Formula, Symmetry, Case, Method, Shortest argon-aluminum distance [Å], off-center displacement of Ar from the vacancy at the nearest ideal Ti site [Å]
TiAl3, I4/mmm, "Ar trapped at a vacancy of Ti, Ar next to 12 Al", r2SCAN meta-GGA, 2.70, 0.64